Calculated properties

Cu [Fm-3m], triangular 6-atom Cu island on the (111) surface, unreconstructed, one layer high on the crystal's own sites, 6×6 cell, bounded by A steps (square microfacets) by PBEsol -> energy lowering due to structural relaxation 0.18 eV, average bond length in the island 2.447 Å, average elevation Δz above the pristine terrace 1.94 Å